DFT results

compound, space group, system, method, remark, result
α-cristobalite SiO₂(101) with 4.9 NH₂ per nm², -, "etch step (*O)SiF3 + H2O(g) → *OH + SiF3(OH)(g) (H2O breaking the last Si-O back bond; once the site has reacted with 2 HF), supercell cross-section 1.63 nm²", r2SCAN+rVV10, "not checked against measurements; the surface is metastable, as it has a lower form", "adsorption energy before reaction (negative if bound) -0.63 eV; reaction energy (from the separated reactants to the separated products) 0.50 eV; reaction energy (from the separated reactants to the separated products, at the best site found) 0.29 eV; reaction energy (from the separated reactants to the adsorbed products, before desorption) -0.34 eV"
otherwise hydrogen-terminated Si(110) surface, -, "band of the rock of CH3 bonded to Si (mixed with the wag of SiH2 bonded to C and Ge; 2 modes per cell) at the reacting site after the step SiH3CH3(g) → SiH2CH3* + H* (at two bonded surface atoms (bare Ge and bare Ge)), supercell cross-section 1.3 nm²", PBEsol, the product may have lower forms, harmonic wavenumber (intensity-weighted mean) 825 cm-1
clean (-111) face of ZrO₂ in the monoclinic phase, -, "Si atom (bonded to 2 H and 2 Cl, and to O of the surface) of intact adsorbed SiH2Cl2, adsorbed at an areal density of 0.75/nm²", PBEsol ΔSCF on r2SCAN+rVV10 geometries, "its lab check passed, but had no case like this; at best metastable, as a reacted form is lower", "core-level Si 2p3/2 binding energy (from the vacuum level of the adsorbate-free surface, calibrated to one measured line) 106.79 eV"
alpha-Al2O3, R-3c, "Si on Al's site next to Si on Al's site, charge -1, spin 1/2, about C3 symmetry, nucleus: Al with 6 O at 1.89 to 1.97 Å, 2.85 Å from the atom with the most spin", HSE06, this charge is never the stable one; the isotropic part lacks core polarization, isotropic ²⁷Al hyperfine coupling a -2.95 MHz; axial ²⁷Al hyperfine coupling b (A∥ = a + 2b) 3.99 MHz
ceria (CeO2), Fm-3m, Se on O's site, DD-RSH-CAM, a further charge may be stable, highest stable charge 6 e; lowest stable charge 0.00 e
V_Ga near the interface of HfO₂ with the (0001) face of GaN, -, "GaN (0001) Ga-face against HfO₂, interface 1, 0.9 Å into GaN, site bonded to 3 N + 1 O", HSE06, one site in one model; the defect moves or rebonds away from this site; includes a wider rearrangement of the stack; not converged with the cell's size; this method missed its lab check, vertical level above valence band of GaN (charge +4 to +3) 1.60 eV; relaxation energy after the vertical transition (charge +4 to +3) 0.81 eV; vertical level above valence band of GaN (charge +3 to +4) -0.01 eV; relaxation energy after the vertical transition (charge +3 to +4) 0.80 eV; mass-weighted displacement ΔQ between the charge states (+4/+3) 2.8 amu^½ Å
a shorted capacitor of polar (Pca21) Hf0.5Zr0.5O2 (111) between Pt(111) electrodes, -, "6 cation planes thick, ordered alloy, fcc Pt strained to fit the film, abrupt single-domain model, polarization counted from cubic fluorite, with 1 O added for each outermost cation at its top interface", r2SCAN+rVV10, not checked against measurements; an electrode reconstructed; an energy is sensitive to the k-mesh, energy difference between the polarities (polarized up minus down) -0.34 J/m²
clean Al(111) surface, -, "C atom (in CH3; bonded to 3 H, and to Al of the surface) of the adsorbed product of the step Pt(MeCp)Me3 → Pt(MeCp)Me2* + Me*, adsorbed at an areal density of 0.91/nm²", r2SCAN ΔSCF on r2SCAN+rVV10 geometries, "its lab check passed, but had no case like this; the product may have lower forms", "core-level C 1s binding energy (from the Fermi level, calibrated to one measured line) 283.07 eV"
OH-terminated bixbyite Y₂O₃(111) with a bridging OH density of 3.1 nm⁻², -, "C atom (in C6H18N3Ti; bonded to 3 H and N; one of 6 alike) of the adsorbed product of the step O-H* + Ti(NMe2)4 → O-Ti(NMe2)3* + HNMe2, adsorbed at an areal density of 0.52/nm²", PBEsol ΔSCF on r2SCAN+rVV10 geometries, "its lab check passed, but had no case like this; the product may have lower forms", "core-level C 1s binding energy (from the vacuum level of the adsorbate-free surface, calibrated to one measured line) 289.74 eV"
zircon (ZrSiO₄), -, tungsten incorporated on the silicon sublattice (W_Si), DD-RSH-CAM, -, "distance from the W atom to its nearest neighbour, O (charge +2) 1.74 Å; displacement of the W atom from the lattice site (charge +2) 0.00 Å; distance from the W atom to its nearest neighbour, O (charge +1) 1.79 Å; displacement of the W atom from the lattice site (charge +1) 0.00 Å; distance from the W atom to its nearest neighbour, O (charge 0) 1.84 Å; displacement of the W atom from the lattice site (charge 0) 0.03 Å"
clean Co(0001) surface, -, "Cl atom (bonded to 3 Co of the surface) of the adsorbed product of the step AlCl3 → AlCl2* + Cl*, adsorbed at an areal density of 1.19/nm²", r2SCAN ΔSCF on r2SCAN+rVV10 geometries, not checked against measurements; the product may have lower forms, "core-level Cl 2p3/2 binding-energy shift (relative to Cl bonded to Al in gaseous AlCl3, after adding the adsorbate-free surface's work function) -2.78 eV; initial-state part of the Cl 2p3/2 shift (relative to Cl bonded to Al in gaseous AlCl3, after adding the adsorbate-free surface's work function) 0.62 eV; final-state (screening) part of the Cl 2p3/2 shift (relative to Cl bonded to Al in gaseous AlCl3, after adding the adsorbate-free surface's work function) -3.40 eV"
Ga vacancy point defect near the junction of GaN(0001) and Al₀.₅Ga₀.₅N lattice-coherent with it in the plane, -, "1.6 Å into Al₀.₅Ga₀.₅N from interface 1, Ga-face (0001) GaN against Al₀.₅Ga₀.₅N, site bonded to 4 N", HSE06, one site in one model; this method missed its lab check, isotropic N-14 hyperfine coupling of the atom with the most spin (charge state -2) 34.7 MHz